TASK gives interstitial O near the interface of SiO2 on Si0.5Ge0.5(001) strained to Si (0.9 Å into the Si0.5Ge0.5 from interface 2, bonded to 1 Ge + 1 Si at charge 0, bonded to 2 Si at charge -2) (remark: one site in one model; one charge is only metastable; its rebonding leaves an atom further out short of a bond; its depth differs with its charge; the same calculation in HSE06 missed its lab check) a defect transition level (0/-1) above E_V of Si0.5Ge0.5 of 1.51 eV, a defect transition level (0/-2) above E_V of Si0.5Ge0.5 of 1.13 eV and a defect transition level (-1/-2) above E_V of Si0.5Ge0.5 of 0.74 eV.